Computed values

| crystal | theory | shortest bond from adsorbate Al to surface Ti [Å] | shortest bond from adsorbate Al to surface Al [Å] | shortest bond from adsorbate H to surface Al [Å] | Al-Br bond length within the adsorbate [Å] | Al-H bond length within the adsorbate [Å] |
|---|---|---|---|---|---|---|
| AlHBr* on Al-terminated Al3Ti(110) | rev-vdW-DF2 | 2.61 | 2.64 | 1.76 | 2.30 | 1.80 |